Calculated properties

[DFT-r2SCAN] wadsleyite (Mg2SiO4), Na interstitial: volume change on inserting one Na atom = 20.4 Å3, difference in total cell magnetic moment (with minus without one interstitial Na atom) = 0.00 μ_B